DFT results

When TiMo7S16 in Cm is calculated with HSE06, the calculated band gap is 0.05 eV. When the (10-14) facet of rhombohedral ErWC₂ in R-3m is calculated with r2SCAN, the work function is 3.41 eV. When orthorhombic MnFeP in Pnma is calculated with r2SCAN, the shear modulus is 109 GPa and the Young's modulus is 273 GPa. When monoclinic IrWO₆ in P2₁/c is calculated with r2SCAN, the energy of formation is -1.40 eV per atom. We ran a search for surface states (r2SCAN) on monoclinic Sr₃Nd₄O₉ in Cc (face: (0 1 0)) (remark: may differ on a face or cut of like energy; 4f levels left out) and found that its calculated part of the gap that surface states fill is 1.52 eV, its calculated reach of filled surface states into the gap is 0.50 eV and its calculated reach of empty surface states into the gap is 1.02 eV. We ran r2SCAN+rVV10 on rhombohedral Ca₂AsI in R-3m and found that its shear modulus is 23 GPa and its Young's modulus is 57 GPa. We ran r2SCAN+rVV10 on the (100) surface of rock-salt ZrN in Fm-3m and found that its surface energy is 1.88 J/m². We ran r2SCAN+rVV10 on the (111) surface of LiGe3Te4 in Cmmm and found that its surface energy is 0.40 J/m².